DFT results

formula  space group  functional  highest spin moment of any atom [μ_B]
trigonal Ba1 F6 In1 V1  P3m1  DFT (r2SCAN)  1.635